## pristine GaAs (110) facet, Cl atom (in Cl5Si2; bonded to Si; one of 5 alike) of reacted Si2Cl6 (split into Cl5Si2 (on As) and Cl (on Ga)), surface concentration Γ = 0.74 nm⁻²
HSE06 ΔSCF on r2SCAN+rVV10 geometries results
remark: not checked against measurements; other products may be lower
Cl 2p3/2 BE shift (reference: Cl attached to Si in Si$_2$Cl$_6$ vapor): -1.30 eV

## pristine Ta(110), Cl atom (in Cl3Ta; bonded to Ta) of reacted TaCl5 (split into Cl3Ta (on Ta) and 2 × Cl (on Ta)), surface concentration Γ = 0.81 nm⁻²
PBEsol ΔSCF on r2SCAN+rVV10 geometries results
remark: not checked against measurements; other products may be lower
ΔE$_B$(Cl 2p3/2) + Φ(adsorbate-free surface), relative to the average over 5 Cl bonded to Ta in gaseous TaCl$_5$: -2.42 eV